{"compound": "LuBiTe₃", "space_group": "R3m, No. 160", "method": "phonons at Γ and the response to a field (r2SCAN+rVV10)", "relative permittivity εr (static, AMSET input)": 31.2, "effective polar optical phonon energy ħω_po [meV]": 14}
{"compound": "Li3As", "space_group": "P63/mmc", "method": "phonons at Γ and the response to a field (r2SCAN+rVV10)", "relative permittivity εr (static, AMSET input)": 11.1, "effective polar optical phonon energy ħω_po [meV]": 41}
{"compound": "Sr2BiScO6", "space_group": "P21/c", "method": "phonons at Γ and the response to a field (r2SCAN+rVV10)", "relative permittivity εr (static, AMSET input)": 19.7, "effective polar optical phonon energy ħω_po [meV]": 58}
{"compound": "Cd₃Te₂S", "space_group": "P3m1, No. 156", "method": "phonons at Γ and the response to a field (r2SCAN)", "relative permittivity εr (static, AMSET input)": 10.9, "effective polar optical phonon energy ħω_po [meV]": 25}
{"compound": "Ge₃TeSe₂", "space_group": "P3m1, No. 156", "method": "phonons at Γ and the response to a field (r2SCAN+rVV10)", "relative permittivity εr (static, AMSET input)": 76.5, "effective polar optical phonon energy ħω_po [meV]": 22}
{"compound": "CdInSbTe", "space_group": "Pmn21", "system": "temperature: 600, bands: hse06, carriers: electrons, doping: 19", "method": "phonons at Γ and the response to a field (r2SCAN+rVV10)", "relative permittivity εr (static, AMSET input)": 13.4, "effective polar optical phonon energy ħω_po [meV]": 20}
{"compound": "trilead diarsenate", "space_group": "C2/c, No. 15", "method": "phonons at Γ and the response to a field (r2SCAN)", "relative permittivity εr (static, AMSET input)": 17.1, "effective polar optical phonon energy ħω_po [meV]": 34}
{"compound": "InGeSe", "space_group": "R3̄m, No. 166", "system": "temperature: 600, bands: hse06, carriers: holes, doping: 19", "method": "phonons at Γ and the response to a field (r2SCAN)", "relative permittivity εr (static, AMSET input)": 11.1, "effective polar optical phonon energy ħω_po [meV]": 24}
{"compound": "SnGeO4", "space_group": "Cmmm", "method": "phonons at Γ and the response to a field (r2SCAN)", "relative permittivity εr (static, AMSET input)": 12.5, "effective polar optical phonon energy ħω_po [meV]": 75}
{"compound": "Ag₂HgGeS₄", "space_group": "Pc, No. 7", "method": "phonons at Γ and the response to a field (r2SCAN)", "relative permittivity εr (static, AMSET input)": 12.8, "effective polar optical phonon energy ħω_po [meV]": 18}
{"compound": "Bi₂SnSe₄", "space_group": "R3̄m, No. 166", "method": "phonons at Γ and the response to a field (r2SCAN+rVV10)", "relative permittivity εr (static, AMSET input)": 103.0, "effective polar optical phonon energy ħω_po [meV]": 20}
{"compound": "Cu₂GaAlTe₄", "space_group": "I4̄, No. 82", "system": "temperature: 600, bands: hse06, carriers: electrons, doping: 19", "method": "phonons at Γ and the response to a field (r2SCAN+rVV10)", "relative permittivity εr (static, AMSET input)": 11.6, "effective polar optical phonon energy ħω_po [meV]": 29}
{"compound": "AgMg₂InS₄", "space_group": "Pmn2₁, No. 31", "system": "temperature: 600, bands: hse06, carriers: electrons, doping: 19", "method": "phonons at Γ and the response to a field (r2SCAN)", "relative permittivity εr (static, AMSET input)": 7.4, "effective polar optical phonon energy ħω_po [meV]": 42}
{"compound": "Ga₄GeSb₂Te", "space_group": "I4̄2m, No. 121", "method": "phonons at Γ and the response to a field (r2SCAN)", "relative permittivity εr (static, AMSET input)": 16.8, "effective polar optical phonon energy ħω_po [meV]": 23}
{"compound": "Be₂PbGeAs₄", "space_group": "I4̄, No. 82", "method": "phonons at Γ and the response to a field (r2SCAN)", "relative permittivity εr (static, AMSET input)": 16.6, "effective polar optical phonon energy ħω_po [meV]": 22}
{"compound": "MgZnSeS", "space_group": "P3m1, No. 156", "method": "phonons at Γ and the response to a field (r2SCAN)", "relative permittivity εr (static, AMSET input)": 7.8, "effective polar optical phonon energy ħω_po [meV]": 40}
{"compound": "Pb₃CdSe₄", "space_group": "R3̄m, No. 166", "method": "phonons at Γ and the response to a field (r2SCAN+rVV10)", "relative permittivity εr (static, AMSET input)": 101.8, "effective polar optical phonon energy ħω_po [meV]": 19}
{"compound": "CuGa₃P₂Se₂", "space_group": "Fmm2, No. 42", "system": "temperature: 600, bands: hse06, carriers: holes, doping: 19", "method": "phonons at Γ and the response to a field (r2SCAN)", "relative permittivity εr (static, AMSET input)": 12.6, "effective polar optical phonon energy ħω_po [meV]": 31}
{"compound": "Sr₃Ga₄O₉", "space_group": "P1̄, No. 2", "method": "phonons at Γ and the response to a field (r2SCAN)", "relative permittivity εr (static, AMSET input)": 9.3, "effective polar optical phonon energy ħω_po [meV]": 46}
{"compound": "ZnInAsS", "space_group": "R3m, No. 160", "method": "phonons at Γ and the response to a field (r2SCAN)", "relative permittivity εr (static, AMSET input)": 12.7, "effective polar optical phonon energy ħω_po [meV]": 32}
{"compound": "CsNaGa2H8", "space_group": "R-3", "method": "phonons at Γ and the response to a field (r2SCAN)", "relative permittivity εr (static, AMSET input)": 5.8, "effective polar optical phonon energy ħω_po [meV]": 27}
{"compound": "Ag₂In₂Te₃S", "space_group": "C2, No. 5", "method": "phonons at Γ and the response to a field (r2SCAN+rVV10)", "relative permittivity εr (static, AMSET input)": 11.9, "effective polar optical phonon energy ħω_po [meV]": 20}
{"compound": "ordered Mg₂Ge₀.₅Si₀.₅", "space_group": "R3̄m, No. 166", "system": "temperature: 300, bands: hse06, carriers: holes, doping: 19", "method": "phonons at Γ and the response to a field (r2SCAN+rVV10)", "relative permittivity εr (static, AMSET input)": 19.4, "effective polar optical phonon energy ħω_po [meV]": 38}
{"compound": "SrBi₂O₆", "space_group": "P3̄1m, No. 162", "method": "phonons at Γ and the response to a field (r2SCAN+rVV10)", "relative permittivity εr (static, AMSET input)": 10.7, "effective polar optical phonon energy ħω_po [meV]": 46}